compound; space group; functional; result
K3Li2RuF9; P-3m1, #164; r²SCAN; μ_0M_s 0.12 T
Sc2Co5SnB2; P4/mbm; r²SCAN; "μ_0M_s 0.058 T; P(E_F) 40 %"
Mn4C; Pm-3m, #221; r²SCAN; "μ_0M_s 1.00 T; P(E_F) 22 %"
Na6CrH8; Fm-3m, #225; r²SCAN; "μ_0M_s 0.23 T; P(E_F) 75 %"